DFT results

r2SCAN meta-GGA predicts that YZr2NiCu2Al3 (Amm2) has an electron occupation of the 4d subshell per yttrium atom of 2.3, a mean energy of the filled yttrium 4d states measured from the Fermi level of -2.12 eV, an electron occupation of the 4d subshell per zirconium atom of 3.1, a mean energy of the filled zirconium 4d states measured from the Fermi level of -1.83 eV, an electron occupation of the 3d subshell per nickel atom of 8.9 and a mean energy of the filled nickel 3d states measured from the Fermi level of -2.21 eV. r2SCAN meta-GGA gives VCrCoGa (F-43m) an electron occupation of the 3d subshell per vanadium atom of 3.9, a mean energy of the filled vanadium 3d states measured from the Fermi level of -2.13 eV, an electron occupation of the 3d subshell per chromium atom of 5.2, a mean energy of the filled chromium 3d states measured from the Fermi level of -2.11 eV, an electron occupation of the 3d subshell per cobalt atom of 7.9 and a mean energy of the filled cobalt 3d states measured from the Fermi level of -2.22 eV.